Simulation summary

[HSE06 hybrid DFT] AgAuSn2 (space group P4/mmm): density of electronic states g(E) within roughly 0.2 eV on either side of the Fermi level = 0.347 states/eV per atom, single-crystal elastic constant C11 = 79.53 GPa, single-crystal elastic constant C12 = 62.18 GPa, single-crystal elastic constant C13 = 59.66 GPa, single-crystal elastic constant C33 = 89.29 GPa, single-crystal elastic constant C44 = -1.52 GPa